## Cd4Mg2S3Se3 [P-3m1], Br substituting for S (next to 6 Mg), 1 in 9
revTPSS results
DOS near E_F (about ±0.4 eV): 0.055 states/eV per atom

## Ge3C [P6_3mc, #186]
PBE results
DOS near E_F (about ±0.4 eV): 0.142 states/eV per atom

## YMg4Ca [F-43m, #216]
optB88-vdW results
DOS near E_F (about ±0.4 eV): 0.799 states/eV per atom

## ZrTiH2 [Pmmm], neutral Zr vacancy, 32-atom cell
PBE results
DOS near E_F (about ±0.4 eV): 0.637 states/eV per atom

## orthorhombic NiGe
RPBE results
DOS near E_F (about ±0.4 eV): 0.361 states/eV per atom

## NbTaV2S8 [Immm, #71]
r2SCAN results
DOS near E_F (about ±0.4 eV): 0.618 states/eV per atom

## NbMoS4 [P-6m2], neutral O interstitial, 24-atom cell
LDA results
DOS near E_F (about ±0.4 eV): 0.221 states/eV per atom

## AlTi2C MAX phase, B_C, site fraction 1/8
PBEsol results
DOS near E_F (about ±0.4 eV): 0.419 states/eV per atom

## Sn2ZnNi [P-3m1, #164], Ag_Zn, -2% equibiaxial strain parallel to (0001), Ag doping level 25%
PBEsol results
DOS near E_F (about ±0.4 eV): 0.404 states/eV per atom

## NiMoSi [F-43m, #216], Co_Ni, 12.5% Co-doped
PBE results
DOS near E_F (about ±0.4 eV): 1.037 states/eV per atom
near-E_F spin polarization: 22.49 %
net spin magnetisation per cell: 11.59 Bohr magnetons
largest on-site spin moment: 1.086 Bohr magnetons

## TiHfGe2Si2 [F222, #22], Sn_Si, 25% Sn-doped
r2SCAN results
DOS near E_F (about ±0.4 eV): 0.326 states/eV per atom

## RuCoNi [P3m1], Au substituting for Ru, 25% Au
PBE results
DOS near E_F (about ±0.4 eV): 1.393 states/eV per atom
near-E_F spin polarization: -35.74 %
net spin magnetisation per cell: 10.16 Bohr magnetons
largest on-site spin moment: 1.763 Bohr magnetons

## VTaSi4 [F222, #22]
PBE results
DOS near E_F (about ±0.4 eV): 0.402 states/eV per atom

## InTi3O6 [R3, #146]
PBEsol results
DOS near E_F (about ±0.4 eV): 0.555 states/eV per atom
near-E_F spin polarization: 54.24 %
largest on-site spin moment: 0.641 Bohr magnetons
E_mix (ref. In2O3 and Ti2O3, both R-3c): 102.5 meV/atom

## Al3Ru4Ge [Im-3m, #229]
PBEsol results
DOS near E_F (about ±0.4 eV): 0.605 states/eV per atom

## Co3Pt3Fe2 [P-4m2, #115], Fe_Co⁰ (next to 4 Co, 4 Fe and 4 Pt), 32 atoms per supercell
PBE results
DOS near E_F (about ±0.4 eV): 0.929 states/eV per atom
near-E_F spin polarization: -46.39 %
net spin magnetisation per cell: 49.42 Bohr magnetons
largest on-site spin moment: 2.993 Bohr magnetons